Simulation summary

WC predicts that an isolated sheet of ordered Sn0.5Ge0.5S2 (uniaxial strain of -1% in the sheet plane, transverse to the shortest primitive vector) has an electron affinity χ of 5.91 eV.
GGA-PBE predicts that a sheet of SnGeBi4Te8 has an electron affinity χ of 4.34 eV.
revPBE gives an isolated sheet of ordered W0.5Mo0.5S2 (uniaxial strain of +3.2% parallel to the shortest primitive vector, no Poisson relaxation) an electron affinity χ of 4.36 eV.
HSE06@PBE predicts that an isolated sheet of ZrS2 (zirconium disulphide) (+1% in-plane biaxial strain) has an electron affinity χ of 4.74 eV.
r²SCAN+rVV10 gives an isolated sheet of VOBr (vanadium(III) oxide bromide) an electron affinity χ of 5.31 eV.
GGA-PBEsol predicts that an isolated sheet of BiSbSeTe2 (uniaxial strain of +1.5% in the sheet plane, transverse to the shortest primitive vector) has an electron affinity χ of 4.58 eV.
HSE gives an isolated sheet of ordered SnS1.5Se0.5 (+6% uniaxial strain along the shortest lattice vector) an electron affinity χ of 5.38 eV.
GGA-PBE predicts that an isolated sheet of ordered BiBr1.5I1.5 (uniaxial strain of +4.8% in the sheet plane, transverse to the shortest primitive vector) (remark: doubtful) has an electron affinity χ of 4.17 eV.
SCAN predicts that an isolated sheet of ordered SnS0.5Se0.5 (+1.2% uniaxial strain along the shortest lattice vector) (remark: doubtful) has an electron affinity χ of 3.28 eV.
DFT-LDA predicts that an isolated sheet of PdSeO3 (palladium(II) selenite) (-1.5% in-plane biaxial strain) has an electron affinity χ of 4.38 eV.
GGA-PBEsol gives an isolated sheet of PbPS3 an electron affinity χ of 4.37 eV.
r²SCAN predicts that an isolated sheet of WS2 (tungsten(IV) sulfide) (constrained to the WSe2 lattice) has an electron affinity χ of 4.74 eV.